Computed values

DFT-PBE run on MgNaAs in P4/nmm, -0.75% uniaxial strain along [001] (remark: doubtful) finished: εs = 18.7
DFT (LDA) run on GeSi11 in R3 (remark: doubtful) finished: εs = 13.6
DFT-PBEsol run on TiO2 in P3_121 finished: εs = 8.1; vs experiment: TiO2 (phase not stated): static permittivity = 100 (same at 1 MHz)
PBE+D3(BJ) run on zinc-blende BeSe in F-43m, -2.4% uniaxial strain along [111] finished: εs = 7.6
DFT-PBE run on ordered Ge0.75Si0.25O2 in C2, +1.6% biaxial strain in the (010) plane, other dimensions held finished: εs = 5.1
DFT-PBE run on Lu2CaS4 in Fd-3m finished: εs = 12.6
DFT-PBE run on TiSi5C6 in P3m1 (remark: doubtful) finished: εs = 13.9
DFT-PBE run on TaSbO5 in Pm finished: εs = 36.1
DFT-r2SCAN run on MgZn4O5 in C2/m, -1.5% biaxial strain in the (001) plane finished: εs = 20.1
DFT-PBEsol run on rutile-type CaBr2 in P4_2/mnm, +2% uniaxial strain along [110] finished: εs = 7.8
DFT-PBEsol run on Na2SiO3 in Cmc2_1 finished: εs = 5.5
DFT-PBE run on ordered HfSn0.5Si0.5O4 in Cmm2 finished: εs = 24.5
DFT-PBEsol run on TaAlBa2O6 in Fm-3m finished: εs = 22.9
DFT-PBE run on MgZnO2 in P3m1, -1.5% uniaxial strain along [1-100], other dimensions held finished: εs = 7.6
DFT-PBE run on cubic ZnSe (remark: doubtful) finished: εs = 10.8; vs experiment: static permittivity = 9.2 (zincblende)
DFT-PBEsol run on ordered Hf0.75Ti0.25O2 in I-42m finished: εs = 47.6